First-principles data

According to DFT (PBE), TiPtAl2 (Fm-3m) (+0.5% uniaxial strain along [110]) has a density of 8.091 g/cm^3, an average nearest-neighbor distance of 2.700 angstrom, a smallest first-neighbour distance of aluminum of 2.699 angstrom, a maximum first-shell bond length around aluminum of 2.711 angstrom and a ⟨ε⊥⟩ of -0.157 %.